First-principles data

Mg(OH)2 on SnSb2Te4 / r²SCAN+rVV10 with HSE06 band edges (remark: this method failed a lab check: barrier for holes) / valence band offset of the bottom layer with respect to the top layer 0.738 eV
Fdd2 PtF4(100) on C2/c SrGa4O7(100), fit 2 / r²SCAN+rVV10 with HSE06 band edges / valence band offset of the film with respect to the substrate -1.12 eV / conduction band offset of the film with respect to the substrate -2.20 eV